DFT results

formula; symmetry; system; theory; remark; result
Sc₆OsTe₂; P-62m, hexagonal; substitutional P impurity at the Te site, site fraction 1/6; DFT-r2SCAN; -; substitution energy E_sub -0.5 eV
PtNi₂Cu₃Al₆; P4mm, tetragonal; -; DFT-PBEsol; -; electronic DOS in a window of about ±0.4 eV centered on the Fermi energy 0.261 states/eV per atom
Nb3V2N5; Cm; -; DFT-r2SCAN; -; formation energy -1.3 eV per atom
Ga₂SSeTe; Cm, monoclinic; -; DFT-HSE06; -; volume per atom 27 A^3/atom
V₂GaC MAX phase; -; substitutional Ir impurity at the Ga site, site fraction 1/8; MACE-MPA-0 (machine-learned potential); -; substitution energy E_sub 0.3 eV
LaY4Se5; R-3m; (11-20) surface, 8.1 Å film; TM; doubtful: it includes the strain energy of another functional's geometry; surface energy γ 1.1 J m⁻²
Ba2NiO4; I4/mmm; neutral O vacancy (next to 1 Ni), 35-atom cell; DFT-HSE06; -; electronic DOS in a window of about ±0.4 eV centered on the Fermi energy 0.113 states/eV per atom
BeLa₃LuS₇; P6₃, hexagonal; substitutional Sb impurity at the S site (site 1 of 3), site fraction 1/14; DFT-r2SCAN; -; substitution energy E_sub 3.9 eV
AgSn4; P4/nbm; -; PET-MAD-S 1.6 (machine-learned potential); -; "elastic stiffness coefficient c44 11.38 GPa; polycrystalline Poisson's ratio ν (Hill average) 0.404; longitudinal acoustic velocity (polycrystalline average) 2.906 km/s; shear sound speed (polycrystalline) 1.168 km/s; Debye temperature from elastic constants 133.4 K"
Sc₄SbTe₃; I4/mmm, tetragonal; (100) slab, 5.8 Å slab; HISS; -; work function Φ 3.5 eV
WMo3S7Te; Pm; Nb substituting for Mo (site 2 of 3), 1 in 12; rVV10; -; substitution energy E_sub -0.5 eV
scheelite-type LuVO₄; I4₁/a, tetragonal; substitutional Ge impurity at the O site, site fraction 1/16; DFT-PBEsol; doubtful: differences from other cells or methods may come from unequal k-meshes, smearings or other settings; highest spin moment of any atom 1.028 μB
HgGeTe; P3m1, trigonal; -; DFT-HSE06; doubtful: it includes the strain energy of another functional's geometry; formation energy 0.0 eV per atom
GaAlSb₂; I-42d, tetragonal; substitutional As impurity at the Sb site, site fraction 1/16; HSE12; -; "calculated max. energy gap near EF 1.443 eV; calculated E_gap (HOMO-LUMO) 1.443 eV"
Na₂C₂PN; Pmm2, orthorhombic; -; DFT-HSE06; -; volume per atom 20 A^3/atom
CaScNi₂Al₄; Amm2, orthorhombic; (010) slab, 4.0 Å slab; PET-OMat-S (machine-learned potential); -; surface energy γ 1.3 J m⁻²
MgGa; Cmcm, orthorhombic; (100) slab, 9.8 Å slab; DFT-r2SCAN; -; work function Φ 4.0 eV
Zr₃S₃Se₂Te; P3m1, trigonal; substitutional Ta impurity at the Zr site (next to 6 S), site fraction 1/12; HSE06+D3(BJ); -; electronic DOS in a window of about ±0.4 eV centered on the Fermi energy 0.232 states/eV per atom
TlGeVCl₆; P312, trigonal; neutral vanadium self-interstitial, cell size N_atoms = 27; DFT-r2SCAN; -; "net μ_spin per cell 11 μB; highest spin moment of any atom 2.451 μB"
SrCaHgP2; Cmc21; -; DFT-r2SCAN; -; calculated smallest direct gap 0.844 eV
BaSr; -; (001) film, about 10 Å thick; BEEF-vdW; -; work function Φ 2.6 eV
CoPt3Ni2; C2/m; neutral Pt-on-Ni antisite (site 3 of 3), 36-atom cell; DFT-r2SCAN; -; "net μ_spin per cell 29.75 μB; highest spin moment of any atom 2.203 μB"
Ni₅Ga₂Sb; I4/mmm, tetragonal; -; DFT (LDA); -; calculated Eg 0.0 eV
SnSSe; P6₃mc, hexagonal; two-dimensional crystal, thickness of 2 layers; r²SCAN+D3(BJ); doubtful; ionization potential 6.7 eV